First-principles data

At the PET-OMat-S (machine-learned potential) level, Sr<sub>2</sub>YScNi<sub>4</sub>Zn<sub>2</sub> (space group C222, no. 21) (using the Sr<sub>2</sub>YScPt<sub>4</sub>Zn<sub>2</sub> cell parameters) (remark: without LO-TO splitting) shows a highest Γ-point phonon frequency of 184 cm-1.
At the PET-MAD-S 1.6 (machine-learned potential) level, HgZnS2 (space group Pna21) (+2% biaxial strain in the (001) plane) (remark: without LO-TO splitting) shows a highest Γ-point phonon frequency of 311 cm-1.
At the r2SCAN level, BiCuO<sub>4</sub> (space group Cmmm, no. 65) (-1% isotropic strain within the (001) plane) (remark: without LO-TO splitting) shows a highest Γ-point phonon frequency of 630 cm-1.
At the PBEsol level, cubic Laves phase TiCr<sub>2</sub> (+3% isotropic strain within the (001) plane) (remark: without LO-TO splitting) shows a highest Γ-point phonon frequency of 401 cm-1.
At the PBEsol level, Na<sub>4</sub>Be<sub>4</sub>AsP<sub>3</sub> (space group I4mm, no. 107) (at 3 GPa) (remark: without LO-TO splitting) shows a highest Γ-point phonon frequency of 599 cm-1.
According to PBEsol, CdSnSSe (space group R-3m, no. 166) (remark: without LO-TO splitting) has a highest Γ-point phonon frequency of 228 cm-1.
At the HSE12 level, CdGaAlSSe<sub>3</sub> (space group P1, no. 1) (remark: without LO-TO splitting) shows a highest Γ-point phonon frequency of 422 cm-1.
According to PET-OMAD-S (machine-learned potential), MgCd<sub>4</sub>SSe<sub>4</sub> (space group R3m, no. 160) (remark: without LO-TO splitting) has a highest Γ-point phonon frequency of 300 cm-1.